First-principles data

| formula | space group | method | bulk resistivity at room temperature [μΩ-cm] | observed |
|---|---|---|---|---|
| cubic lanthanum boride LaB6 | Pm-3m | PBEsol | 6.9 | resistivity 15 μΩ cm (300 K) |
| hexagonal zirconium titanium nickel telluride Zr3Ti3NiTe2 | P-62m | PBEsol | 64.2 | - |
| hexagonal Ba-Ir-In compound BaIr2In9 | P6/mmm | PBEsol | 36.5 | - |
| tetragonal lanthanum rhodium aluminum silicide LaRhAl4Si2 | P4/mmm | PBEsol | 32.6 | - |
| tetragonal yttrium cadmium silicide YCdSi | I4/mmm | r2SCAN | 17.1 | - |
| orthorhombic Sr-Pd-Ga compound SrPdGa3 | Cmcm | r2SCAN | 21.9 | - |
| cubic Li-Tl compound Li3Tl | Fm-3m | PBEsol | 15.0 | - |
| ThCoC2 | Amm2 | r2SCAN | 75.5 | - |
| BaIrP | P213 | PBEsol | 66.7 | - |
| Os2AlSi | Fm-3m | r2SCAN | 8.3 | - |
| cubic Rh-Zn-In compound Rh2ZnIn | Fm-3m | r2SCAN | 3.6 | - |
| rock-salt ZrC | Fm-3m | r2SCAN | 18.2 | resistivity 42 μΩ cm (298 K) |
| hexagonal Ba-Zn-Sn compound BaZnSn | P6_3/mmc | PBEsol | 68.2 | - |
| NiCuZn | Pmm2 | PBEsol | 4.3 | - |
| cubic Sc-Rh-Ir compound Sc2RhIr | Fm-3m | r2SCAN | 4.5 | - |
| Li3PdH3 | P4/mmm | PBEsol | 17.5 | - |
| hexagonal strontium aluminum silicide SrAlSi | P-6m2 | PBEsol | 46.5 | - |
| LaGa2 | P6/mmm | r2SCAN | 53.5 | - |
| trigonal InTaSeS | P3m1 | PBEsol | 51.0 | - |
| tetragonal Zr2SiSb3 | P-4m2 | r2SCAN | 29.8 | - |
| hexagonal Ba-Pt compound BaPt | P6_3/mmc | PBEsol | 29.8 | - |
| ZrSnTe | P4/nmm | PBEsol | 30.6 | - |
| ZrNbAlC | P-6m2 | PBEsol | 37.3 | - |
| tetragonal NbSiP | P4/nmm | r2SCAN | 50.1 | - |